First-principles data

## cubic KLi₂YF₆ (Fm3̄m, no. 225)
HSE06 results
high-frequency relative permittivity: 2.42
lowest Γ-point optical vibrational wavenumber: -257 cm^-1
ω_max(Γ) with LO–TO splitting: 631 cm^-1

## rhombohedral NaLiPb₂F₆ (R3, no. 146)
r2SCAN, at 0 K, by one route results
Psp: 48.9 μC/cm2